[r2SCAN+D3(BJ)] IBr3 (P-1), at 1 GPa: lowest optical-branch frequency at the BZ center (negative for an imaginary mode) = 43.98 cm-1
[r2SCAN meta-GGA] Mg3BN3 (P4/mmm), -1% uniaxial strain along [001]: lowest optical-branch frequency at the BZ center (negative for an imaginary mode) = 151.4 cm-1
[r2SCAN+D3(BJ)] S2 Se4 Sn1 Zr2 (P3m1), ε = +2.4% along [11-20], all other strain components zero: lowest optical-branch frequency at the BZ center (negative for an imaginary mode) = 20.10 cm-1
[HSE06 hybrid DFT] TaIr (P4/mmm), +0.5% uniaxial strain along [100]: lowest optical-branch frequency at the BZ center (negative for an imaginary mode) = 125.2 cm-1